Computed values

With scalar-relativistic CCSD(T), we obtain for an isolated Cl⁰–Zr⁰ atom pair (lowest electronic state found, relative to the separated-atom limit) (remark: not checked against measurements) an energy relative to the separated atoms at R = 0.8 Å of 295.4 eV, an energy relative to the separated atoms at R = 0.9 Å of 191.6 eV, an energy relative to the separated atoms at R = 1 Å of 124.0 eV, an energy relative to the separated atoms at R = 1.1 Å of 80.68 eV, an energy relative to the separated atoms at R = 1.2 Å of 53.16 eV and an energy relative to the separated atoms at R = 1.3 Å of 34.35 eV.

With scalar-relativistic r²SCAN, we obtain for an isolated Cr⁰–Ba⁰ atom pair (lowest electronic state found, relative to the separated-atom limit) (remark: not checked against measurements) an energy relative to the separated atoms at R = 0.7 Å of 643.1 eV, an energy relative to the separated atoms at R = 0.8 Å of 402.0 eV, an energy relative to the separated atoms at R = 0.9 Å of 252.8 eV, an energy relative to the separated atoms at R = 1 Å of 158.1 eV, an energy relative to the separated atoms at R = 1.1 Å of 102.0 eV and an energy relative to the separated atoms at R = 1.2 Å of 67.12 eV.